| Crystal | Space group | System | Theory | Remark | Result |
|---|---|---|---|---|---|
| MoPt₂ | Immm, no. 71 | r2SCAN-optimized geometry with lattice parameters a < b < c | HSE06 | the lattice has imaginary phonons at 295 K in one or more functionals | specific Sharvin conductance, (111) plane 1.05 ×10¹⁵ S/m² |
| Zr₂Sb | I4/mmm, no. 139 | at the r2SCAN equilibrium geometry | PBEsol | - | specific Sharvin conductance, (001) plane 0.330 ×10¹⁵ S/m²; specific Sharvin conductance, (100) plane 0.549 ×10¹⁵ S/m²; specific Sharvin conductance, (110) plane 0.504 ×10¹⁵ S/m²; specific Sharvin conductance, (101) plane 0.541 ×10¹⁵ S/m²; specific Sharvin conductance, (111) plane 0.502 ×10¹⁵ S/m² |
| NaPd₃H₂ | Cmmm, no. 65 | geometry optimized at the r²SCAN level, axis convention c < a < b | LAK | - | specific Sharvin conductance, (001) plane 0.612 ×10¹⁵ S/m²; specific Sharvin conductance, (100) plane 0.364 ×10¹⁵ S/m²; specific Sharvin conductance, (010) plane 0.411 ×10¹⁵ S/m²; specific Sharvin conductance, (110) plane 0.364 ×10¹⁵ S/m²; specific Sharvin conductance, (101) plane 0.573 ×10¹⁵ S/m²; specific Sharvin conductance, (011) plane 0.590 ×10¹⁵ S/m² |
| LuGe₂ | Cmcm, no. 63 | geometry optimized at the r²SCAN level, axis convention c < a < b | LAK | - | specific Sharvin conductance, (001) plane 0.709 ×10¹⁵ S/m²; specific Sharvin conductance, (100) plane 0.613 ×10¹⁵ S/m²; specific Sharvin conductance, (010) plane 0.390 ×10¹⁵ S/m²; specific Sharvin conductance, (110) plane 0.606 ×10¹⁵ S/m²; specific Sharvin conductance, (101) plane 0.637 ×10¹⁵ S/m²; specific Sharvin conductance, (011) plane 0.698 ×10¹⁵ S/m² |
| RhP3 | Im-3 | r2SCAN structure | HSE06 | its Fermi surface is small, so slight doping could change this greatly | specific Sharvin conductance, (001) plane 0.00719 ×10¹⁵ S/m²; specific Sharvin conductance, (110) plane 0.00718 ×10¹⁵ S/m²; specific Sharvin conductance, (111) plane 0.00724 ×10¹⁵ S/m² |
| CrGa₄ | Im3̄m, no. 229 | at the r2SCAN equilibrium geometry | r2SCAN | - | specific Sharvin conductance, (001) plane 0.0683 ×10¹⁵ S/m²; specific Sharvin conductance, (110) plane 0.0684 ×10¹⁵ S/m²; specific Sharvin conductance, (111) plane 0.0704 ×10¹⁵ S/m² |
| orthorhombic PdSi | - | - | RPBE | not checked against measurements | specific Sharvin conductance, (111) plane 0.544 ×10¹⁵ S/m²; ballistic conductance per area, mean over all planes 0.534 ×10¹⁵ S/m² |
| D022 TaPd3 | I4/mmm | r2SCAN structure | LAK | - | specific Sharvin conductance, (001) plane 0.442 ×10¹⁵ S/m²; specific Sharvin conductance, (100) plane 0.509 ×10¹⁵ S/m²; specific Sharvin conductance, (110) plane 0.550 ×10¹⁵ S/m²; specific Sharvin conductance, (101) plane 0.496 ×10¹⁵ S/m²; specific Sharvin conductance, (111) plane 0.539 ×10¹⁵ S/m² |
| CsCl-type ScCu | - | - | r2SCAN | not checked against measurements | specific Sharvin conductance, (001) plane 0.728 ×10¹⁵ S/m²; specific Sharvin conductance, (110) plane 0.809 ×10¹⁵ S/m²; specific Sharvin conductance, (111) plane 0.836 ×10¹⁵ S/m²; ballistic conductance per area, mean over all planes 0.805 ×10¹⁵ S/m² |
| Ni3Sn | Pmmn | r2SCAN structure, axes a < c < b | HSE06 | - | specific Sharvin conductance, (111) plane 0.763 ×10¹⁵ S/m² |
| La3TlC | Pm-3m | r2SCAN structure | r2SCAN + SOC | - | specific Sharvin conductance, (001) plane 0.204 ×10¹⁵ S/m²; specific Sharvin conductance, (110) plane 0.206 ×10¹⁵ S/m²; specific Sharvin conductance, (111) plane 0.209 ×10¹⁵ S/m² |
| L12 TaIr₃ | Pm3̄m, no. 221 | - | TASK | not checked against measurements | specific Sharvin conductance, (001) plane 0.561 ×10¹⁵ S/m²; specific Sharvin conductance, (110) plane 0.533 ×10¹⁵ S/m²; specific Sharvin conductance, (111) plane 0.545 ×10¹⁵ S/m²; ballistic conductance per area, mean over all planes 0.546 ×10¹⁵ S/m² |
| Lu₂Au | Pnma, no. 62 | at the r2SCAN equilibrium geometry, lattice constants ordered b < a < c | LAK | - | specific Sharvin conductance, (111) plane 0.233 ×10¹⁵ S/m² |
| ZrNiH | Cmcm, no. 63 | DFT-r2SCAN optimised structure, a_0 < c_0 < b_0 | r2SCAN + SOC | - | specific Sharvin conductance, (111) plane 0.827 ×10¹⁵ S/m² |
| LuNiBC | P4/nmm, no. 129 | at the r2SCAN equilibrium geometry | HSE06 | - | specific Sharvin conductance, (001) plane 0.326 ×10¹⁵ S/m²; specific Sharvin conductance, (100) plane 0.304 ×10¹⁵ S/m²; specific Sharvin conductance, (110) plane 0.328 ×10¹⁵ S/m²; specific Sharvin conductance, (101) plane 0.312 ×10¹⁵ S/m²; specific Sharvin conductance, (111) plane 0.329 ×10¹⁵ S/m² |
| MoAl5 | P6322 | r2SCAN structure | r2SCAN + SOC | - | specific Sharvin conductance, (0001) plane 0.275 ×10¹⁵ S/m²; specific Sharvin conductance, (101̄0) plane 0.307 ×10¹⁵ S/m²; specific Sharvin conductance, (112̄0) plane 0.312 ×10¹⁵ S/m²; specific Sharvin conductance, (101̄1) plane 0.295 ×10¹⁵ S/m² |
| YGe₃ | Cmcm, no. 63 | geometry optimized at the r²SCAN level, axis convention c < a < b | LAK | - | specific Sharvin conductance, (111) plane 0.518 ×10¹⁵ S/m² |
| Sr2GeN2 | Cmce | r2SCAN structure, axes a < b < c | PBEsol | its Fermi surface is small, so slight doping could change this greatly | specific Sharvin conductance, (001) plane 0.0223 ×10¹⁵ S/m²; specific Sharvin conductance, (100) plane 0.0341 ×10¹⁵ S/m²; specific Sharvin conductance, (010) plane 0.00973 ×10¹⁵ S/m²; specific Sharvin conductance, (110) plane 0.0312 ×10¹⁵ S/m²; specific Sharvin conductance, (101) plane 0.0328 ×10¹⁵ S/m²; specific Sharvin conductance, (011) plane 0.0176 ×10¹⁵ S/m² |
| B2 NiAl | - | at the r2SCAN equilibrium geometry | HSE06 | - | specific Sharvin conductance, (001) plane 0.993 ×10¹⁵ S/m²; specific Sharvin conductance, (110) plane 1.03 ×10¹⁵ S/m²; specific Sharvin conductance, (111) plane 1.08 ×10¹⁵ S/m² |
| Zr2Al3 | Fdd2 | r2SCAN structure, axes c < a < b | r2SCAN | - | specific Sharvin conductance, (001) plane 0.480 ×10¹⁵ S/m²; specific Sharvin conductance, (100) plane 0.357 ×10¹⁵ S/m²; specific Sharvin conductance, (010) plane 0.302 ×10¹⁵ S/m²; specific Sharvin conductance, (110) plane 0.335 ×10¹⁵ S/m²; specific Sharvin conductance, (101) plane 0.442 ×10¹⁵ S/m²; specific Sharvin conductance, (011) plane 0.457 ×10¹⁵ S/m² |
| Zr5Sn3N | P63/mcm | r2SCAN structure | LAK | - | specific Sharvin conductance, (0001) plane 0.355 ×10¹⁵ S/m²; specific Sharvin conductance, (101̄0) plane 0.239 ×10¹⁵ S/m²; specific Sharvin conductance, (112̄0) plane 0.241 ×10¹⁵ S/m²; specific Sharvin conductance, (101̄1) plane 0.326 ×10¹⁵ S/m² |
| Y5Pt3 | P63/mcm | r2SCAN structure | LAK | - | specific Sharvin conductance, (0001) plane 0.501 ×10¹⁵ S/m²; specific Sharvin conductance, (101̄0) plane 0.281 ×10¹⁵ S/m²; specific Sharvin conductance, (112̄0) plane 0.280 ×10¹⁵ S/m²; specific Sharvin conductance, (101̄1) plane 0.427 ×10¹⁵ S/m² |
| SrPtGe | P213 | r2SCAN structure | HSE06 | - | specific Sharvin conductance, (001) plane 0.169 ×10¹⁵ S/m²; specific Sharvin conductance, (110) plane 0.181 ×10¹⁵ S/m²; specific Sharvin conductance, (111) plane 0.188 ×10¹⁵ S/m² |
| LuPdGa | Pnma, no. 62 | at the r2SCAN equilibrium geometry, lattice constants ordered b < a < c | r2SCAN + SOC | - | specific Sharvin conductance, (111) plane 0.564 ×10¹⁵ S/m² |
| ZrCo₂Si₂ | I4/mmm, no. 139 | at the r2SCAN equilibrium geometry | r2SCAN + SOC | - | specific Sharvin conductance, (001) plane 0.732 ×10¹⁵ S/m²; specific Sharvin conductance, (100) plane 0.494 ×10¹⁵ S/m²; specific Sharvin conductance, (110) plane 0.477 ×10¹⁵ S/m²; specific Sharvin conductance, (101) plane 0.532 ×10¹⁵ S/m²; specific Sharvin conductance, (111) plane 0.506 ×10¹⁵ S/m² |
| Zr₅Sn₃Se | P6₃/mcm, no. 193 | at the r2SCAN equilibrium geometry | r2SCAN | - | specific Sharvin conductance, (0001) plane 0.283 ×10¹⁵ S/m²; specific Sharvin conductance, (101̄0) plane 0.172 ×10¹⁵ S/m²; specific Sharvin conductance, (112̄0) plane 0.176 ×10¹⁵ S/m²; specific Sharvin conductance, (101̄1) plane 0.250 ×10¹⁵ S/m² |
| Mo₂CoB₂ | Immm, no. 71 | r2SCAN-optimized geometry with lattice parameters a < b < c | r2SCAN | - | specific Sharvin conductance, (001) plane 0.583 ×10¹⁵ S/m²; specific Sharvin conductance, (100) plane 0.724 ×10¹⁵ S/m²; specific Sharvin conductance, (010) plane 0.816 ×10¹⁵ S/m²; specific Sharvin conductance, (110) plane 0.748 ×10¹⁵ S/m²; specific Sharvin conductance, (101) plane 0.706 ×10¹⁵ S/m²; specific Sharvin conductance, (011) plane 0.760 ×10¹⁵ S/m² |
| Re₂C | P6₃/mmc, no. 194 | - | r2SCAN + SOC | not checked against measurements | specific Sharvin conductance, (0001) plane 0.885 ×10¹⁵ S/m²; specific Sharvin conductance, (101̄0) plane 0.505 ×10¹⁵ S/m²; specific Sharvin conductance, (112̄0) plane 0.501 ×10¹⁵ S/m²; specific Sharvin conductance, (101̄1) plane 0.560 ×10¹⁵ S/m²; ballistic conductance per area, mean over all planes 0.675 ×10¹⁵ S/m² |
| Ba₃Rh₄Ge₁₆ | I4/mmm, no. 139 | at the r2SCAN equilibrium geometry | PBEsol | - | specific Sharvin conductance, (001) plane 0.244 ×10¹⁵ S/m²; specific Sharvin conductance, (100) plane 0.380 ×10¹⁵ S/m²; specific Sharvin conductance, (110) plane 0.372 ×10¹⁵ S/m²; specific Sharvin conductance, (101) plane 0.372 ×10¹⁵ S/m²; specific Sharvin conductance, (111) plane 0.369 ×10¹⁵ S/m² |
| HfCuGe₂ | P4/nmm, no. 129 | at the r2SCAN equilibrium geometry | PBEsol | - | specific Sharvin conductance, (001) plane 0.415 ×10¹⁵ S/m²; specific Sharvin conductance, (100) plane 0.602 ×10¹⁵ S/m²; specific Sharvin conductance, (110) plane 0.551 ×10¹⁵ S/m²; specific Sharvin conductance, (101) plane 0.584 ×10¹⁵ S/m²; specific Sharvin conductance, (111) plane 0.549 ×10¹⁵ S/m² |
| Lu₃Ni₂Ge₃ | Cmcm, no. 63 | r2SCAN-optimized geometry with lattice parameters a < b < c | r2SCAN | - | specific Sharvin conductance, (111) plane 0.301 ×10¹⁵ S/m² |
| Hf₂Cd | I4/mmm, no. 139 | at the r2SCAN equilibrium geometry | HSE06 | - | specific Sharvin conductance, (001) plane 0.304 ×10¹⁵ S/m²; specific Sharvin conductance, (100) plane 0.350 ×10¹⁵ S/m²; specific Sharvin conductance, (110) plane 0.393 ×10¹⁵ S/m²; specific Sharvin conductance, (101) plane 0.352 ×10¹⁵ S/m²; specific Sharvin conductance, (111) plane 0.393 ×10¹⁵ S/m² |